DFT results

Calculations on trigonal Ca2MgI6 [P-31m] with r2SCAN+rVV10 yield a calculated layer band gap of 4.16 eV, a calculated layer least direct gap of 4.55 eV and a calculated layer band gap with spin-orbit coupling of 3.82 eV.
Calculations on the (10-1) surface of Y2PdAu [P21/m] (ending in Pd over Y) with r²SCAN yield an outer atoms move out from slab middle (Pd) of -0.36 Å.
With r2SCAN+U, we obtain for a disordered solid solution of YVxAl1−xO3 (x = 0.625) [Pnma] a mean nearest neighbour distances (V–O) of 2.01 Å and a mean nearest neighbour distances (Al–O) of 1.93 Å.
Calculations on tetragonal PdPt2(103) surface [I4/mmm] (PdPt2 termination above PdPt2) with r²SCAN yield an outer atoms move out from slab middle (Pt) of -0.02 Å and an outer atoms move out from slab middle (Pd) of 0.02 Å.
Calculations on Zr vacancy in ZrCoBi [F-43m] with r2SCAN with HSE06 band edges (remark: further charges may be stable) yield an emission width at 300 K (electron capture at charge 0) of 0.21 eV.
Calculations on alpha-Ba2ZrF8(001) surface (2 F termination above F) with r²SCAN yield a filled surface states above valence top of 0.77 eV and a tensile surface stress averaged over directions of 0.7 N/m.
Calculations on the (201) surface of Zn2HfO4 [C2/m] (ending in half a plane of O over half a plane of Hf, half a plane of O and Zn, from the bulk band edges) with r²SCAN yield an electron affinity of 2.67 eV.
Calculations on orthorhombic SrMg2MnN4(110) surface [Pmn21] (Sr termination above N) with r²SCAN yield a work function of 2.14 eV.
With r²SCAN, we obtain for tetragonal SrCu2SiS4(100) surface [I-42m] (2 S termination above SrCu2Si) a tensile surface stress averaged over directions of 1.8 N/m.
With r²SCAN, we obtain for the (110) surface of Ti7MoN8 [Fm-3m] (ending in Ti3MoN4 over Ti4N4) a work function of 3.26 eV.
With r²SCAN, we obtain for the (100) surface of Y4ZrN5 [I4/m] (ending in half a plane of YN over ZrN and, on the other side, ending in half a plane of YN over Y) a mean surface energy of 1.71 J/m² and a mean tensile surface stress averaged over directions of 1.3 N/m.
With r2SCAN with HSE06 band edges, we obtain for interstitial Sb in SbO2F [Cc] (in equilibrium with the phases into which the crystal would decompose) (remark: further charges may be stable) a formation energy with Fermi level at valence band top (charge +5) of -4.99 eV, a formation energy with Fermi level at valence band top (charge +4) of -3.92 eV, a formation energy with Fermi level at valence band top (charge +3) of -2.83 eV, a formation energy with Fermi level at valence band top (charge +2) of 0.30 eV and a formation energy with Fermi level at valence band top (charge +1) of 2.64 eV.
Calculations on tetragonal Mn2FeB2(100) surface [P4/mbm] (half a layer of Fe termination above B) with r²SCAN yield a work function of 4.32 eV.
With r²SCAN, we obtain for orthorhombic Ti2Sn3(010) surface [Cmce] (Sn termination above Ti, Sn, Ti, Sn and Sn) a tensile surface stress averaged over directions of 1.8 N/m.
Calculations on dilute O on the B site in orthorhombic Mn3B4 [Immm] with r²SCAN (remark: with a chemical potential of -0.08 eV for the replaced atom) yield a heat of solution from its element of 0.76 eV.
With r2SCAN+rVV10, we obtain for 1T-CrTe2 [P-3m1] a sizes of spin moments (with spin-orbit coupling, Cr) of 2.96 μB, a sizes of spin moments (with spin-orbit coupling, Te) of 0.19 μB and a net spin moment (with spin-orbit coupling) of 2.57 μB per formula unit.
With r²SCAN, we obtain for a neutral Ti vacancy in ZrTiN2 [P4/mmm] (Ti-rich) a unrelaxed formation energy of 3.22 eV and a change of net moment of 0.0 μB.
Calculations on Nb on the Hf site in orthorhombic-I HfO2 [Pbca] with HSE yield a zero phonon line (hole capture at charge 0) of 3.66 eV, a relaxation energy (hole capture at charge 0) of 0.93 eV, a mean phonon energy (hole capture at charge 0) of 75 meV, a lower bound on the Huang Rhys factor (hole capture at charge 0) of 12.4, a classical barrier to nonradiative capture (hole capture at charge 0) of 2.02 eV and an emission peak if radiative (hole capture at charge 0) of 2.73 eV.
With HSE, we obtain for the S vacancy in monoclinic Ac3Si2S8I [C2/c] (8f site at (0.22, 0.43, 0.41)) (remark: further charges may be stable) a transition level above valence band (+2/0) of 1.62 eV, a transition level below conduction band (+2/0) of 2.39 eV, a transition level above valence band (0/-2) of 3.67 eV and a transition level below conduction band (0/-2) of 0.34 eV.
Calculations on monoclinic GdO2 [C2/m] with r²SCAN yield a volume of 13.4 Å³/atom.
Calculations on ζ′-Au5Sn(10-11) surface (half a layer of Sn termination above Au) with r²SCAN yield a tensile surface stress averaged over directions of 0.9 N/m.
Calculations on interstitial F next to interstitial F in diamond-cubic Ge [Fd-3m] with HSE yield a binding energy (positive if they attract) (Fermi level at the valence band's top) of 0.71 eV, a binding energy (positive if they attract) (Fermi level at mid-gap) of 0.44 eV, a binding energy (positive if they attract) (Fermi level at the conduction band's bottom) of -0.16 eV and a binding energy (positive if they attract) (between neutral defects) of 1.19 eV.
Calculations on the As vacancy in monoclinic Cd2Ge2As3P [C2] (crystallographic site 4c, frac. coords. [0.25, 0.26, 0.72]) with r2SCAN+rVV10 with HSE06 band edges (remark: further charges may be stable) yield a transition level above valence band (0/-1) of 0.18 eV and a transition level below conduction band (0/-1) of 0.64 eV.
With r2SCAN+rVV10, we obtain for a disordered solid solution of Sc2Te1.875Se1.125 [Fddd] an energy of formation of -1.62 eV/atom.